{"compound": "Sr3Ga2O6", "space_group": "P21", "method": "r²SCAN+rVV10", "cell volume per atom [A^3/atom]": 16}